Simulation summary

rev-vdW-DF2 predicts that Re single atom on pristine 1H-phase TaS$_{2}$ monolayer, free-standing (adsorbed state, relaxed) has a local magnetic moment on the Re atom from Hirshfeld partitioning of 0.00 μ_B and a total spin moment of the cell of 0 μ_B.